First-principles data

Within RPBE, a perfect crystal of fluorite CoSi2 (stretched perpendicular to the (111) plane at 0 K, zero lateral and shear strain, smallest unit cell, which cannot slip, positive values tensile) is found to have a normal component of stress at 18% extension of 24.6 GPa, a normal component of stress at 21% extension of 27.5 GPa, a normal component of stress at 24% extension of 29.6 GPa, a normal component of stress at 27% extension of 31.0 GPa, a normal component of stress at 28.5% extension of 31.5 GPa and a normal component of stress at 29.25% extension of 31.6 GPa. Within HSE06 on r²SCAN+rVV10 geometries, Pca2₁ HfO2 with 6.25% La on cation sites, compensated by vacancies on 1.56% of O sites (-3% biaxial strain relative to the polar phase's (111) plane, lowest-energy orientation for this phase, one Hf30La2O63 SQS cell) (remark: not checked against measurements) is found to have a theoretical electronic band gap (counting any defect levels) of 5.3 eV. Y on Ti's site next to Y on Ti's site in anatase TiO2 [I41/amd] (charge -1, spin 1/2, about C1 symmetry, nucleus: Ti with 6 O at 1.84 to 2.05 Å, 2.05 Å from the atom with the most spin) was studied in DD-PBE0 on HSE06 geometries, where its isotropic part of the ⁴⁷Ti hyperfine tensor equals 3.25 MHz, its A_dip(⁴⁷Ti) (A∥ = A_iso + 2A_dip) equals -0.19 MHz, its CQ(⁴⁷Ti) equals 25.7 MHz and its spin-up minus spin-down electron count in the atom's Voronoi cell equals -0.026 electrons. The vacancy-boron pair (V_Si–B_Si) in 3C-SiC (3C polytype, charge -1, spin 1, about Cs symmetry, nucleus: Si with 4 C at 1.84 to 1.90 Å, 3.73 Å from the atom with the most spin, mean of 2 alike) was studied in DD-PBE0 on HSE06 geometries (remark: the ground state is unsure; may be spin-contaminated), where its spin-up minus spin-down electron count in the atom's Voronoi cell equals 0.011 electrons. Within LAK ΔSCF on r²SCAN geometries, an In atom (neighbours O at 2.07, 2.14, 2.15, 2.19 and 2.34 Å; nearest metal In at 3.29 Å; 2.66 Å from the defect) at an O vacancy (charge +2; the missing O was bonded to 4 In; nearest metals In at 2.2 Å, In at 2.6 Å, In at 2.7 Å, In at 3.1 Å and In at 3.6 Å) in amorphous In-Ga-Zn-O (In:Ga:Zn = 3:1:1) (remark: not checked against measurements; a learned potential made the glass; without the cell's charged background, about 0.2 eV higher per unit of positive charge) is found to have a ΔBE(In 3d) relative to the In mean in the defect-free film of 0.44 eV. Within hybrid DFT (HSE06), a zinc-for-germanium substitution (Zn_Ge) in rutile GeO2 (M_tot = 3 μ_B at q = +1, M_tot = 2 μ_B at q = 0) is found to have a configuration coordinate displacement ΔQ for the +1/0 transition of 1.06 amu^½ Å and a max. atomic displacement, +1/0 of 0.05 Å. The removal of one surface atom as Ti(g) on initially bare TiN(100), after adsorbing 16.8 O per nm² (0.71 nm² cell) was studied in rev-vdW-DF2//r²SCAN+rVV10 (remark: not checked against measurements; a rebuilt layer, which a real surface needn't reach; an upper bound; the slab may be too thin), where its ΔE_rem (minimum over sites found, any ligands supplied by the surface) equals 12.88 eV. N on O's site with added F near the interface of amorphous Al2O3 on amorphous InGaZnO4 (0.2 Å into the amorphous InGaZnO4 from interface 1) was studied in hybrid DFT (HSE06) (remark: one site in one model; includes a wider rearrangement of the stack; its depth differs with its charge; not checked against measurements), where its energy to release F to an interstitial site 6.3 Å into amorphous InGaZnO4, Fermi level at mid-gap of amorphous InGaZnO4 equals 1.54 eV.